* rhombohedral AgCr₂Te₃I (R3̄m, No. 166): r²SCAN formation energy -0.38 eV/atom